Computed values

Within r2SCAN, antimony incorporated on the tin sublattice (Sb(Sn)) in SnIrRuMg in F-43m (12.5% Sb) is found to have a cell parameter a of 6.288 Å, a doped-site bond distance d_avg, averaged over the 8 nearest neighbours of 2.697 Å and a relative change in mean atomic volume of -0.176 %.
Within PBEsol, Fe5Co3B8 in Cm is found to have an average volume per atom of 7.7 Å³/atom.